Ba2SrWO6 [P21/c], temperature: 300
functional: PBEsol
ratio of off-diagonal to total phonon thermal conductivity at 300 K in a PBEsol BTE calculation: 39 %
τ_4ph⁻¹/τ_tot⁻¹ of heat-carrying modes (300 K, BTE, PBEsol): 22 %